wurtzite aluminum nitride, Ga_Al-C_N associate, charge -1, C3v symmetry, atom: the defect's C, with 3 Al and 1 Ga as neighbours / r²SCAN / Einstein frequency along the stiffest axis (all other atoms fixed) 781 cm^-1 / Einstein wavenumber along the intermediate principal axis (all other atoms fixed) 779 cm^-1 / lowest principal Einstein frequency of the atom with the rest of the lattice held fixed 725 cm^-1